Simulation summary

Calculations on SnGaGd2 (Amm2) with r2SCAN yield a bulk modulus K of 69 GPa.
Calculations on In5NiEu (P4/mmm) with r2SCAN yield a bulk modulus K of 61 GPa.
With r2SCAN+U, we obtain for MgFeTiP3O12 (R3c) a bulk modulus K of 138 GPa.
Calculations on Nb2HfB4 (Immm) with r2SCAN yield a bulk modulus K of 269 GPa.